{"formula": "lone Al adatom on stepped Ir(111) at the B step (triangular microfacet)", "xc": "transition-state theory on PBEsol with r2SCAN+rVV10's prefactor", "remark": "the same calculation in r2SCAN+rVV10 missed its lab check on barriers", "rate per path of hopping on the terrace (25 °C) [s⁻¹]": 1.7e+08, "rate per path of hopping on the terrace (100 °C) [s⁻¹]": 1.3e+09, "rate per path of hopping on the terrace (250 °C) [s⁻¹]": 1.4e+10, "rate per path of hopping on the terrace (400 °C) [s⁻¹]": 5e+10}
{"formula": "lone Nb adatom on stepped Ru(0001) at the B step (triangular microfacet)", "xc": "transition-state theory on r2SCAN+rVV10 with PBEsol's prefactor", "remark": "this method missed its lab check on barriers; the slab's magnetism may be an artefact", "rate per path of hopping on the terrace (25 °C) [s⁻¹]": 6700, "rate per path of hopping on the terrace (100 °C) [s⁻¹]": 370000, "rate per path of hopping on the terrace (250 °C) [s⁻¹]": 3.5e+07, "rate per path of hopping on the terrace (400 °C) [s⁻¹]": 4.4e+08}